First-principles data

Compound & Case & Theory & Remark & Result \\
\hline
atomic O adsorbed on hydroxylated MgO(111), with 13.1 bridging OH per nm² & coverage 1.09 per nm² & r2SCAN+rVV10 & at best metastable, as a reacted form is lower in r2SCAN+rVV10 & min d(O–O) (adsorbate–substrate) 1.50 angstrom; shortest donor-H-to-acceptor distance in O-H···O hydrogen bonds from the surface 1.90 angstrom \\
OH adsorbed on hydroxylated rutile SnO2(110), with 4.7 terminal OH and 4.7 bridging OH per nm² & molecular adsorption, coverage 0.78 nm⁻² & r2SCAN+rVV10 & at best metastable, as a reacted form is lower in r2SCAN+rVV10 & min d(O–O) (adsorbate–substrate) 2.17 angstrom; shortest donor-H-to-acceptor distance in O-H···O hydrogen bonds from the surface 1.41 angstrom; largest change in oxygen-hydrogen bond length on adsorption -0.006 angstrom \\